With r2SCAN meta-GGA, we obtain for InPt2Sb (space group #187) (remark: metallic, and in good metals electrons carry most of the heat) a Pugh ratio (K/G) of 3.06, a longitudinal acoustic velocity of 3.99 km s⁻¹, a transverse sound velocity of 1.90 km s⁻¹, an average sound velocity of 2.14 km s⁻¹, a Debye temperature (ΘD) of 233 K and a minimal lattice thermal conductivity (k_min) of 0.58 W m⁻¹ K⁻¹.

With r2SCAN+rVV10, we obtain for ZrSe2Cl12 (space group #43) a me* of 12.00 m_0.

Calculations on Au6PdV (space group #123) with r2SCAN meta-GGA yield a Fermi-level DOS projected onto V 3d orbitals (per eV per V atom) of 1.99, a Fermi-level DOS projected onto Pd 4d orbitals (per eV per Pd atom) of 0.13 and a Fermi-level DOS projected onto Au 5d orbitals (per eV per Au atom) of 0.20.

Calculations on Ba2CdNpO6 (space group P21/c) with r2SCAN meta-GGA yield a me* at 5° from a of 11 m_0, a b-axis electron effective mass of 14 m_0 and an electron effective mass at 5° from c* of 30 m_0.

Calculations on Ni2Ba2CsH11 (space group #139) with r2SCAN meta-GGA yield a me* in the ab plane of 0.85 m_0 and a me*[001] of 0.17 m_0.

With r2SCAN meta-GGA, we obtain for Sn2P2O12S (space group #9) an avg. Bader vol. (Sn) of 9.4 Å^3, an avg. Bader vol. (P) of 2.7 Å^3, an avg. Bader vol. (S) of 3.3 Å^3 and an avg. Bader vol. (O) of 16.1 Å^3.

Calculations on Co2LiO4 (space group #10) with r2SCAN+U yield an elastic stiffness constant C11 of 344 GPa, an elastic stiffness constant C12 of 97.3 GPa, an elastic stiffness constant C13 of 32.3 GPa, an elastic stiffness constant C22 of 346 GPa, an elastic stiffness constant C23 of 29.2 GPa and an elastic stiffness constant C33 of 111 GPa.

Calculations on MnCuCs2Cl6 (space group #129) with r2SCAN+U+rVV10 shifted to the HSE06 gap yield a refractive index perpendicular to the c axis at 589 nm of 2.92 and a refractive index along the c axis at 589 nm of 2.15.

With r2SCAN meta-GGA, we obtain for Nb2Hf3Ge3 (space group #193) an elastic stiffness constant C11 of 264 GPa, an elastic stiffness constant C12 of 154 GPa, an elastic stiffness constant C13 of 57.9 GPa, an elastic stiffness constant C33 of 346 GPa and an elastic stiffness constant C44 of 63.7 GPa.

Calculations on Zr3NiGe3 (space group C2/m) with r2SCAN meta-GGA yield an elastic stiffness constant C11 of 273 GPa, an elastic stiffness constant C12 of 105 GPa, an elastic stiffness constant C13 of 66.2 GPa, an elastic stiffness constant C22 of 221 GPa, an elastic stiffness constant C23 of 108 GPa and an elastic stiffness constant C33 of 254 GPa.

With r2SCAN+rVV10, we obtain for Nb2Se3S (space group P-3m1) an average volume per atom of 21.4 Å³ per atom.

Calculations on Ta5Ir4Au (space group P4/mmm) with r2SCAN meta-GGA yield a Fermi-level DOS projected onto Ta 5d orbitals (per eV per Ta atom) of 0.92, a Fermi-level DOS projected onto Ir 5d orbitals (per eV per Ir atom) of 0.37 and a Fermi-level DOS projected onto Au 5d orbitals (per eV per Au atom) of 0.15.

Calculations on the 119Sn Mössbauer spectrum of AgAu7Ga2Sn2 (space group I4/mmm) with r2SCAN meta-GGA yield an isomer shift at Sn nuclei (CaSnO3 or SnO2 standard) of 2.47 mm/s, a quadrupolar splitting for Sn of 0.06 mm/s, a Vzz at the Sn nucleus of -0.71 ×10²¹ V/m² and a Sn-site field-gradient asymmetry parameter of 0.39.

Calculations on FeZr2Hf (space group #12) with r2SCAN meta-GGA yield a Vzz at the Hf nucleus of 12.1 ×10²¹ V/m², a Hf-site field-gradient asymmetry parameter of 0.30, a modulus of the hafnium nuclear quadrupole coupling e²Qq/h of 984 MHz, a highest Hf NQR frequency of 209 MHz, a Vzz at the Fe nucleus of 4.37 ×10²¹ V/m² and a Fe-site field-gradient asymmetry parameter of 0.22.

With r2SCAN meta-GGA, we obtain for Sr3ZnPdO6 (space group R-3c) a me* in the ab plane of 7.5 m_0 and a me*[001] of 7.9 m_0.

With r2SCAN meta-GGA, we obtain for Au2Cu5Pd5 (space group #12) an interband ε2 at 3 eV of 10 and an interband ε2 at 5 eV of 5.5.

Calculations on Ce2CaTe4 (space group #122) with r2SCAN+rVV10 yield an enthalpy of formation of -1.77 eV per atom.

Calculations on MnCd4Se5 (space group #82) with HSE06 hybrid DFT yield a calculated electronic band gap of 1.82 eV.

With r2SCAN+U, we obtain for Ni17O32As6 (space group #10) an effective mass mn* for electrons 16° away from [101] of 0.41 m_0, a b-axis electron effective mass of 0.42 m_0 and an effective mass mn* for electrons 13° away from [10−1] of 0.43 m_0.

With r2SCAN meta-GGA, we obtain for ZrU2S5 (space group #62) a magnetization M of 0.75 μ_B/atom.

Calculations on InPtPd (space group #12) with r2SCAN meta-GGA yield a Fermi-level DOS projected onto Pd 4d orbitals (per eV per Pd atom) of 0.23, a Fermi-level DOS projected onto Pt 5d orbitals (per eV per Pt atom) of 0.26, a Fermi-level DOS projected onto In 5s orbitals (per eV per In atom) of 0.056 and a Fermi-level DOS projected onto In 5p orbitals (per eV per In atom) of 0.23.

Calculations on Sn2PTe (space group #166) with r2SCAN+rVV10 yield a density of states at the Fermi energy including spin-orbit interaction of 0.51 per eV per atom.

With r2SCAN meta-GGA, we obtain for Co2HoGe2 (space group #139) an average volume per atom of 15.6 Å³ per atom.

With r2SCAN meta-GGA, we obtain for Sc2GaAl (space group P4/mmm) an average volume per atom of 18.9 Å³ per atom.